Simulation summary

Within HSE06, Pb3Ce4Zr3O20 (Pmm2) is found to have a formation energy of -2.60 eV/atom.

As measured, V2O4 (P21/c) has a formation enthalpy of -344 kcal/mol (298 K). paramontroseite vanadium dioxide was studied in r2SCAN, where its formation energy equals -2.57 eV/atom.

HfTaGe2As2 (P4mm) was studied in PBEsol, where its formation energy equals -0.59 eV/atom.

Ru3Ti4 (I4/mmm) was studied in r2SCAN, where its formation energy equals -0.73 eV/atom.

HgSbF6 (P-1) was studied in r2SCAN+rVV10, where its formation energy equals -2.14 eV/atom.

Within r2SCAN, Be2B2O5 (Ima2) is found to have a formation energy of -2.75 eV/atom.

Sc3Cu2AgS6 (P31m) was studied in r2SCAN, where its formation energy equals -1.45 eV/atom.

Al12Os3Ru (Pmm2) was studied in HSE06, where its formation energy equals -0.58 eV/atom.

Be4Cu3Ni (I4/mmm) was studied in r2SCAN, where its formation energy equals -0.19 eV/atom.

YCa2C6 (C2/m) was studied in r2SCAN, where its formation energy equals -0.22 eV/atom.

Within r2SCAN, barium zinc fluoride (P2_1/c) is found to have a formation energy of -3.38 eV/atom.

Within r2SCAN, MoNb3Ti2C6 (C2/m) is found to have a formation energy of -0.66 eV/atom.

Within r2SCAN, Mo5N4 (R-3m) is found to have a formation energy of -0.46 eV/atom.

Within r2SCAN, Ca2(CO3)F2 (Pbcn) is found to have a formation energy of -3.10 eV/atom.

Within r2SCAN, Sn2Bi (R-3m) is found to have a formation energy of 0.04 eV/atom.

Within r2SCAN, Pt6V2Ti (Immm) is found to have a formation energy of -0.72 eV/atom.